Calculated properties

crystal, symmetry, method, remark, mean electron mass [electron masses]
AlAuSSe, "P-1, triclinic", PBEsol+D3, -, 0.23
Mg₄N₆NbP, "Cm, monoclinic", LAK, doubtful, 1.06